First-principles data

When electrons in As1 Nd1 O1 Zn1 (P4/nmm) is calculated with DFT-HSE06, the Seebeck coefficient at room temperature and a carrier concentration of 1e+18 cm⁻³ is -357 μV K⁻¹, the Seebeck coefficient at room temperature and a carrier concentration of 1e+19 cm⁻³ is -182 μV K⁻¹, the Seebeck coefficient at room temperature and a carrier concentration of 1e+20 cm⁻³ is -92 μV K⁻¹ and the Seebeck coefficient at room temperature and a carrier concentration of 1e+21 cm⁻³ is -33 μV K⁻¹.